First-principles data

| Formula | Symmetry | Case | Functional | Remark | Result |
|---|---|---|---|---|---|
| orthorhombic Fe3Ni3Pt2 | No. 47 | shear strain of +4.5% between the [100] and [010] directions | EAM (force field) | - | energy difference ΔE with respect to the unstrained lattice 6.446 meV atom⁻¹; shear stress 3.953 GPa |
| Ba2ZrTiO6 | P4/mmm | -1.5% biaxial strain in the (110) plane | PET-OMAD-S (machine-learned potential) | - | energy difference ΔE with respect to the unstrained lattice 6.688 meV atom⁻¹; mean in-plane normal stress in the tension-positive convention -5.440 GPa |
| trigonal Cd2SSe | No. 156 | (0001) in-plane biaxial strain of +1%, no out-of-plane cell relaxation | Stillinger-Weber (force field) | - | energy difference ΔE with respect to the unstrained lattice 2.281 meV atom⁻¹; mean in-plane normal stress in the tension-positive convention 1.368 GPa |
| trigonal Fe8MoW3 | No. 156 | +1% isotropic strain within the (10-10) plane | EAM (force field) | - | energy difference ΔE with respect to the unstrained lattice 3.172 meV atom⁻¹; mean in-plane normal stress in the tension-positive convention 3.915 GPa |
| tetragonal Ga2GeSnTi2 | No. 99 | uniaxially strained by +1% along [110] | SevenNet-l3i5 (machine-learned potential) | - | energy difference ΔE with respect to the unstrained lattice 0.445 meV atom⁻¹; uniaxial normal stress (compression negative) 0.774 GPa |
| HgS | P63mc | +0.75% biaxial strain in the (0001) plane | Stillinger-Weber (force field) | - | energy difference ΔE with respect to the unstrained lattice 0.974 meV atom⁻¹; mean in-plane normal stress in the tension-positive convention 0.825 GPa |
| Sn4Se3S | Pm-3m | +2.4% biaxial strain in the (111) plane | PBE | doubtful | energy difference ΔE with respect to the unstrained lattice 7.270 meV atom⁻¹ |
| In5GaTe2Se4 | P3m1 | +1.5% uniaxial strain along [11-20], other dimensions held | PBE+D3(BJ) | - | energy difference ΔE with respect to the unstrained lattice 1.226 meV atom⁻¹; uniaxial normal stress (compression negative) 0.886 GPa |